- GaNiTi [P-62m], -1% equibiaxial strain in (10-10): HSE06 theoretical band gap 0.00 eV
- HfTiMo2 [Fm-3m]: PBEsol theoretical band gap 0.00 eV